Simulation summary

Calculations on a Sn–Ca defect pair (Sn_Hf–Ca_Hf) in m-hafnium oxide (charge -1, spin 1/2, about C1 symmetry, nucleus: Hf with 7 O at 1.98 to 2.32 Å, 2.09 Å from the atom with the most spin) with r2SCAN on HSE06 geometries (remark: this charge is never the stable one) yield a Voronoi spin population of the atom of -0.013 electrons.

Calculations on the reaction Co(tmeda)Cl2* → Co(tmeda)Cl* + Cl* on Co/Si-terminated CoSi(100) precovered with 14.1 Si per nm² (1.56 nm² cell, tmeda: tetramethylethylenediamine) with harmonic transition-state theory on rev-vdW-DF2 (remark: this method missed its lab check on clean surfaces' barriers; the surface itself rearranges; may be too fast, as any rise to the separated fragments isn't counted) yield a log10 of the reactive sticking coefficient at 300 °C of 0.0.